First-principles data

RuO4 adsorbed on a full inhibitor layer of benzenethiol (bound by PhSH → C6H5S* + ½ H2; 1.9 per nm²) on clean Ru(0001) (1.57 nm² cell) was studied in rev-vdW-DF2//r²SCAN+rVV10 (remark: not checked against measurements), where its energy of molecular adsorption, with negative values meaning bound equals -1.69 eV. The reaction [C6H6N]* + Hf(NO3)4 → NO3* + [C6H6N]Hf(NO3)3 at a full inhibitor layer of aniline (bound by aniline + OH* → C6H6N* + H2O; 4.2 per nm²), less one molecule per cell, on amorphous HfO2 surface with an OH density of 6.7 nm⁻² (1.19 nm² cell, gas at 10 Pa) was studied in transition-state theory on HSE06-D3(BJ)//r²SCAN+rVV10 (remark: not checked against measurements; from a constrained structure, not a true saddle; in the adsorbed product the ligand only bridges to the surface; one patch of a glass that a learned potential made; with estimated vibrations), where its log10 of the site-normalised net rate (s⁻¹) at 150 °C, parallel reactions not considered equals -8.3, its log10 of the site-normalised net rate (s⁻¹) at 250 °C, parallel reactions not considered equals -7.4 and its log10 of the site-normalised net rate (s⁻¹) at 350 °C, parallel reactions not considered equals -6.8. (1,3-cyclohexadiene)(p-cymene)ruthenium adsorbed on a full inhibitor layer of acetylacetone (enol) (bound by Hacac → C5H7O2* + ½ H2; 3.4 per nm²), less one molecule per cell, on clean (100)-oriented TiN surface (1.78 nm² cell) was studied in r²SCAN+rVV10 (remark: not checked against measurements; its electronic state is in doubt), where its energy of molecular adsorption, with negative values meaning bound equals -0.64 eV. The reaction [C2H5O]* + MoO2Cl2 → Cl* + [C2H5O]MoO2Cl at a full inhibitor layer of ethanol (bound by EtOH + OH* → C2H5O* + H2O; 3.4 per nm²), less one molecule per cell, on amorphous MoO3 with 4.1 OH/nm² (model of the native oxide on Mo) (1.46 nm² cell, gas at 10 Pa) was studied in transition-state theory on optB88-vdW//r²SCAN+rVV10 (remark: not checked against measurements; from a constrained structure, not a true saddle; one patch of a glass that a learned potential made; the constraint may raise the top; the products lie above the transition state; with estimated vibrations), where its Arrhenius activation energy at 400 °C, relative to the adsorbed state equals 0.59 eV, its log10[k(400 °C)/s⁻¹] for the adsorbed precursor state reacting equals 8.8 and its log10 of the reactive uptake coefficient at 400 °C equals -2.3. Within rev-vdW-DF2//r²SCAN+rVV10, the reaction [C6H6N]* + HfCl4 → Cl* + [C6H6N]HfCl3 at a full inhibitor layer of aniline (bound by aniline → C6H6N* + ½ H2; 3.5 per nm²) on O-precovered W(110) (θ = 0.5 ML, threefold hollows, 2×1 structure) (1.70 nm² cell) (remark: not checked against measurements) is found to have an overall reaction energy, separated reactants to separated products of 0.71 eV. The reaction O-H* + RuCpEt(CO)2 → O-Ru(C5H5)(CO)2* + C2H6 (RuCpEt(CO)2 = dicarbonyl(cyclopentadienyl)(ethyl)ruthenium) on wurtzite CoO(0001) with 5.7 bridging OH per nm² (a model of cobalt's native oxide) (1.40 nm² cell) was studied in optB88-vdW//r²SCAN+rVV10 (remark: not checked against measurements; this method nearly closes the oxide's gap), where its energy change of reaction from isolated reactants to adsorbed products equals -0.63 eV, its overall reaction energy, separated reactants to separated products equals -0.21 eV and its desorption energy of the gaseous by-product equals 0.42 eV. The reaction [C7H5O2]* + MoO2Cl2 → Cl* + [C7H5O2]MoO2Cl* at a full inhibitor layer of benzoic acid (bound by PhCOOH → C7H5O2* + ½ H2; 2.0 per nm²) on bare Mo(110) (1.54 nm² cell) was studied in r²SCAN+rVV10 (remark: not checked against measurements; a lower path may exist; from a constrained structure, not a true saddle; the top may be a constrained point on the way into the layer), where its ETS − E(separated reactants) equals -0.66 eV. MoO2Cl2 adsorbed on θ-TaN(0001) bearing a full NH overlayer in the N sites of the following layer (0.89 nm² cell, gas at 10 Pa) was studied in transition-state theory on rev-vdW-DF2//r²SCAN+rVV10 (remark: not checked against measurements; crowded by its periodic images; its electronic state is in doubt; the adsorbed molecule is an ion), where its log10 θ_mol,eq (fractional, non-reactive) at 250 °C equals -6.3. The reaction [C4H9S]* + Ru(EtCp)(NC4H4) → EtCp* + [C4H9S]Ru(NC4H4) (Ru(EtCp)(NC4H4) = (ethylcyclopentadienyl)(pyrrolyl)ruthenium) at a full inhibitor layer of butanethiol (bound by BuSH → C4H9S* + ½ H2; 6.1 per nm²), less one molecule per cell, on clean Cu(111) (1.48 nm² cell, gas at 10 Pa) was studied in transition-state theory on r²SCAN+rVV10 (remark: not checked against measurements; an inhibitor lifts off the surface, over an unknown barrier; an unconfirmed saddle; includes a rearrangement of the surface; the top may be a constrained point on the way into the layer; with estimated vibrations), where its Arrhenius activation energy at 250 °C, relative to the adsorbed state equals 2.46 eV, its log10(A / s⁻¹) for the reaction from the adsorbed state at 250 °C equals 13.6, its log10[k(250 °C)/s⁻¹] for the adsorbed precursor state reacting equals -10.1 and its log10 of the reactive uptake coefficient at 250 °C equals -25.3. Within transition-state theory on r²SCAN+rVV10, the reaction Hf(NEtMe)4 → C12H31HfN4* + H* (by C-H scission; Hf(NEtMe)4 = tetrakis(ethylmethylamido)hafnium) on clean tungsten-terminated WC(0001) (0.88 nm² cell, gas at 10 Pa) (remark: this method missed its lab check on sticking probabilities; a lower, reacted state exists; crowded by its periodic images) is found to have an Arrhenius activation energy at 250 °C, relative to the adsorbed state of 0.27 eV, a log10(A / s⁻¹) for the reaction from the adsorbed state at 250 °C of 12.4, a log10[k(250 °C)/s⁻¹] for the adsorbed precursor state reacting of 9.7, a log10 of the reverse rate constant in s⁻¹ at 250 °C of 3.7 and a log10 of the reactive uptake coefficient at 250 °C of 0.0. Within HSE06-D3(BJ)//r²SCAN+rVV10, the reaction MoH2(PhEt)* + H2 → MoH3(PhEt·H)* on Si(100)-(2×1), with one H on each dimer atom, carrying the product of Mo(PhEt)2 → Mo(PhEt)* + PhEt (with further changes of bonds) (1.18 nm² cell) (remark: not checked against measurements; the precursor's own reaction is doubtful) is found to have an energy change of reaction from isolated reactants to adsorbed products of 0.29 eV. Within transition-state theory on r²SCAN+rVV10, the reaction [C4H9S]* + Ru(tmm)(CO)3 → [C4H9S]Ru(tmm)(CO)2* + CO (Ru(tmm)(CO)3 = tricarbonyl(trimethylenemethane)ruthenium) at a full inhibitor layer of butanethiol (bound by BuSH + OH* → C4H9S* + H2O; 3.8 per nm²) on disordered RuO2/Ru(0001) with 3.8 OH nm⁻², a stand-in for ruthenium's native oxide (1.57 nm² cell, gas at 10 Pa) (remark: not checked against measurements; one patch of a glass that a learned potential made; with estimated vibrations) is found to have a log10(A / s⁻¹) for the reaction from the adsorbed state at 250 °C of 12.8. Mo(C6H6)2 adsorbed on a full inhibitor layer of acetylacetone (enol) (bound by Hacac + NH2* → C5H7O2* + NH3; 3.4 per nm²), less one molecule per cell, on amorphous Si3N4 film surface with NH2 and NH site densities of 4.3 and 4.3 nm⁻², respectively (1.16 nm² cell) was studied in r²SCAN+rVV10 (remark: one patch of a glass that a learned potential made; the slab has a lower form), where its smallest separation between an C atom of the molecule and an H atom of an inhibitor equals 2.54 Å, its height of the precursor Mo atom above the topmost heavy atom of the undisturbed layer equals 1.5 Å and its sum of the Bader net atomic charges over the adsorbed molecule equals 0.01 e. The reaction O-[C4H12NSi]* + Mo(NMe2)4 → O-Mo(NMe2)3* + [C4H12NSi]NMe2 (Mo(NMe2)4 = tetrakis(dimethylamido)molybdenum) at a full inhibitor layer of bis(dimethylamino)dimethylsilane (bound by SiMe2(NMe2)2 + H* → SiC4H12N* + C2H7N; 2.1 per nm²), less one molecule per cell, on amorphous SiO2 surface with an OH density of 4.1 nm⁻² (1.45 nm² cell, gas at 10 Pa) was studied in transition-state theory on HSE06-D3(BJ)//r²SCAN+rVV10 (remark: not checked against measurements; an unconfirmed saddle; one patch of a glass that a learned potential made; the reference layer relaxed to a lower form; the slab has a lower form; with estimated vibrations), where its log10[k(250 °C)/s⁻¹] for the adsorbed precursor state reacting equals -10.7. MoO2Cl2 adsorbed on a full inhibitor layer of (dimethylamino)dimethyl(octyl)silane (bound by SiMe2(nOct)(NMe2) + H* → SiC10H23* + C2H7N; 2.7 per nm²), less one molecule per cell, on amorphous Al2O3 with 7.2 OH per nm² (1.11 nm² cell) was studied in transition-state theory on optB88-vdW//r²SCAN+rVV10 (remark: not checked against measurements; it binds more strongly between the inhibitors; one patch of a glass that a learned potential made; rates may be too high at low temperature; the slab has a lower form; with estimated vibrations), where its decadic logarithm of the molecular desorption rate constant in s⁻¹ at 250 °C equals 11.4, its decadic logarithm of the molecular desorption rate constant in s⁻¹ at 400 °C equals 12.5 and its decadic logarithm of the molecular desorption rate constant in s⁻¹ at 550 °C equals 13.2. The reaction Si-H* + MoO2Cl2 → Si-Cl* + MoHO2Cl on H/Si0.5Ge0.5(100)-(2×1) (two H per dimer, one on each atom) (1.22 nm² cell) was studied in r²SCAN+rVV10 (remark: this method missed its lab check on barriers; one random arrangement of the alloy), where its activation energy from the adsorbed state equals 0.94 eV and its ETS − E(separated reactants) equals 0.48 eV.